Calculated properties

1. F⁺ fragment ion production via e⁻ + HfF4(AsH3) → HfF3(AsH3) + F⁺ + 2e⁻ in the gas phase: CCSD(T)//ωB97X-D3(BJ) (remark: not checked against measurements) reaction threshold energy from thermochemistry at 0 K 24.37 eV
2. gas-phase dissociative electron attachment e⁻ + NiMe2(cod) → NiMe(cod) + CH3⁻, cod: 1,5-cyclooctadiene: PBE0-D3(BJ)//ωB97X-D3(BJ) (remark: not checked against measurements) reaction threshold energy from thermochemistry at 0 K 1.72 eV
3. gas-phase dissociative electron attachment e⁻ + ZrH(vinyl)3 → Zr(vinyl)3 + H⁻: B2GP-PLYP-D3(BJ)//ωB97X-D3(BJ) (remark: not checked against measurements) reaction threshold energy from thermochemistry at 0 K 2.46 eV
4. gas-phase dissociative electron attachment e⁻ + Co(allyl)(CO)2 → Co(allyl)(CO)⁻ + CO: CCSD(T)//ωB97X-D3(BJ) (remark: not checked against measurements; some of this molecule's thresholds have a large triples correction; spin-contaminated) reaction threshold energy from thermochemistry at 0 K 0.89 eV